Simulation summary

HSE06@PBE run on SrSnO3 (space group R-3) finished: computed band gap = 4.5 eV; vs measured: SrSnO3 (Pnma): band gap 4.0 eV (approximate value)
PBE0@PBE run on ordered In0.5Al1.5O3 (space group R3, No. 146), under biaxial strain of -0.75% in the (10-10) plane finished: computed band gap = 6.0 eV